We ran GGA-PBEsol on the (11-20) face of Zn5SSe2Te2 [R3m] (film thickness 8.1 Å) and found that its electron affinity is 3.63 eV. We ran HSE06@PBE on the (10-10) surface of MgCdSe2 [P63mc] (11.2 Å film) and found that its electron affinity is 4.35 eV. When the (001) face of rock-salt KI (film thickness 7.0 Å) is calculated with GGA-PBE, the electron affinity is 1.82 eV. Measurements on KI (Fm-3m) find an electron affinity of 1.2 eV. When a 2D form of Bi3SbTe6 is calculated with r²SCAN, the electron affinity is 4.40 eV.